Simulation summary

According to PBEsol, the Pd-Au-Cu compound Pd2Au2Cu (C2/m, #12) has a mean atomic volume of 15.0 Å³ per atom. According to LAK, a neutral O interstitial in WCr3 (Fm-3m) (32-atom cell) (remark: doubtful) has a DOS near E_F (about ±0.4 eV) of 0.656 states/eV per atom. According to HSE06, thallium aluminum fluoride (Tl2AlF5) (Cmcm, #63) has a calculated widest DOS gap near the Fermi level E_F of 5.045 eV and a calculated E_gap (HOMO-LUMO) of 5.045 eV. According to TASK, a sheet of LiCrBr4 (P2/m) (2 layers) has a net magnetization of 0.50 Bohr magnetons per atom. At the WC level, a neutral Se vacancy (next to 2 Ti and 1 V) in a sheet of TiV2Se6 (27-atom cell, from the pure elements) (remark: doubtful: it includes the strain energy of another functional's geometry) shows a formation energy E_f of 1.75 eV. According to r2SCAN, gold-site nickel in lanthanum gold silver germanide (LaAuAgGe2) (I-4m2, #119) (with 20% nickel) has a cell length a of 4.382 angstrom, a lattice constant c of 10.67 angstrom, an avg. dopant–NN distance (4 neighbors) of 2.429 angstrom and a change in average atomic volume of -1.766 %. At the PBEsol+DMFT level, a (100)-oriented surface of ruthenium oxide (Ru2O5) (C2/m, #12) (slab thickness = 7.7 Å) shows a largest long-lived d-shell local moment in the paramagnetic state of 0.283 μ_B, a max. instantaneous d moment of 1.706 μ_B and a quasiparticle mass enhancement 1/Z of 1.273. According to PBEsol, Al2TeSe4 (I4/m, #87) has a calculated smallest direct gap of 1.771 eV. At the r2SCAN level, neutral lithium in an interstitial position in Mn3TeO8 (P2, #3) (calculated in a cell of 24 atoms) shows a DOS near E_F (about ±0.4 eV) of 0.180 states/eV per atom, a degree of spin polarisation around E_F of 98.46 %, a M_tot per cell of 23 μ_B and a maximum spin magnetic moment on a single atom of 3.474 μ_B. At the HSE06 level, a (11-20)-oriented surface of Ti-Ga-Sn compound Ti4GaSn (P-6m2, #187) (slab thickness = 6.9 Å) shows a workfunction of 4.40 eV. According to vdW-DF3-opt1, Y8PtP3Te4 (R-3m, #166) (remark: doubtful: it includes the strain energy of another functional's geometry) has a ΔE_f of -1.54 eV atom⁻¹. At the HSE12s level, stannite Cu2ZnGeS4 shows a calculated widest DOS gap near the Fermi level E_F of 1.899 eV and a calculated E_gap (HOMO-LUMO) of 1.899 eV. In experiments on Cu2ZnGeS4 (I-42m), the band gap is 2.25 eV (stannite, 300 K, direct).